When Sc2S [P4/nmm] is calculated with DFT (PBEsol), the average DOS within approximately ±0.2 eV of the Fermi level is 0.852 states/eV per atom, the Drude ħω_p (rms average over x, y and z) is 2.735 eV, the bare in-plane plasma frequency ω_p,ab is 2.921 eV, the Drude plasma energy ħω_p along the c axis is 2.315 eV, the orientationally averaged ρλ figure of merit is 20.59 10⁻¹⁶ Ω m² and the resistivity–mean free path product in the basal plane is 18.18 10⁻¹⁶ Ω m².